## Rb2PdOSe in Imm2
r²SCAN results
remark: doubtful: differences from other cells or methods may come from unequal k-meshes, smearings or other settings
low-frequency dielectric constant: 9.0

## Sn6SiO8 in F-43m
r²SCAN results
low-frequency dielectric constant: 14.3

## CaZnOS in P63mc, -1.5% uniaxial strain along [11-20]
r2SCAN+D3(BJ) results
low-frequency dielectric constant: 9.8

## K2HgSnSe4 in I-42m, at 4 GPa
r²SCAN results
low-frequency dielectric constant: 10.3

## Rb2TeO2F4 in I4/m
PBEsol results
low-frequency dielectric constant: 5.6

## monoclinic Cu2SiS3, +1.2% [001] uniaxial strain
r²SCAN results
low-frequency dielectric constant: 9.9

## BeCdGeO4 in I-4
r²SCAN results
low-frequency dielectric constant: 8.1

## Sc4SnO8 in C2/m, constrained to the Ga4SnO8 lattice
PBEsol results
low-frequency dielectric constant: 14.1

## ScSbO3 in C2/m
PBEsol results
low-frequency dielectric constant: 46.8

## Be3Cd2STe4 in Cm
PBEsol results
remark: doubtful
low-frequency dielectric constant: 11.1

## NaPSe3 in C2/m
PBEsol results
low-frequency dielectric constant: 11.6

## Li4AgAu3O4 in C2/m
r²SCAN results
low-frequency dielectric constant: 13.8

## zinc sulfide (ZnS) in P3m1, biaxial ε_∥ = +2.4%, (0001) plane
PBEsol results
low-frequency dielectric constant: 9.4
measured: unstrained ZnS (sphalerite, F-43m): static permittivity = 8.3 (mineral)

## Sr4BaO5 in I4/mmm
PBEsol results
low-frequency dielectric constant: 39.7

## Pb3SnO6 in R-3, +2% [11-20] uniaxial strain
r²SCAN results
low-frequency dielectric constant: 63.0

## CdB2PbO6 in R-3
r²SCAN results
low-frequency dielectric constant: 11.2

## LaYMo2N6 in Pm, +2.4% strain along [001], no Poisson relaxation
PBEsol results
remark: doubtful
low-frequency dielectric constant: 27.5

## K2HgSiSe4 in I-42m, +2.4% strain along [001], no Poisson relaxation
PBEsol results
low-frequency dielectric constant: 11.8

## LiScSn2O6 in R3, on the lattice of LiAlSn2O6
r²SCAN results
low-frequency dielectric constant: 11.4

## MgLi2SiTe4 in I-42m, -2% uniaxial strain along [100]
PBEsol results
low-frequency dielectric constant: 8.6

## Rb2SCl6 in Fm-3m
r2SCAN+D4 results
low-frequency dielectric constant: 7.8

## RbAlPH in P63mc
PBEsol results
low-frequency dielectric constant: 8.6

## half-Heusler ZrRhSb
PBEsol results
remark: doubtful
low-frequency dielectric constant: 22.7

## LuTl2InCl6 in R3, on the lattice of ScTl2InCl6
PBEsol results
low-frequency dielectric constant: 11.6